Task: estimate the DFT (PBEsol) result for Fe2Pt4SeS3 (Cm).
Answer: density of states within about 0.2 eV of the Fermi energy 0.589 states/eV per atom

Q: What does vdW-DF2 give for Ba2IrO6 (Fm-3m) (+1.5% biaxial strain in the (110) plane)?
A: The density of states within about 0.2 eV of the Fermi energy is 0.646 states/eV per atom.